Task: estimate the r2SCAN+rVV10 result for an isolated slab with 6 metal-atom layers built from bulk ferroelectric Pca21 ZrO₂ in the (001) orientation (c is the polar axis, 2 O per 27 Å² exchanged for F on each surface (2 F per O), faces assigned from the as-cleaved polarization) (remark: not checked against measurements; the film left that phase as it relaxed, and what it became depends on the search).
Answer: change from the bulk in the spacing between cation layers 1 and 2 (counted from the polarization's positive face) 11.1 %, change from the bulk in the spacing between cation layers 2 and 3 (counted from the polarization's positive face) -7.8 %, change from the bulk in the spacing between cation layers 3 and 4 (counted from the polarization's positive face) 11.1 %, change from the bulk in the spacing between cation layers 4 and 5 (counted from the polarization's positive face) -7.7 % and change from the bulk in the spacing between cation layers 5 and 6 (counted from the polarization's positive face) 11.1 %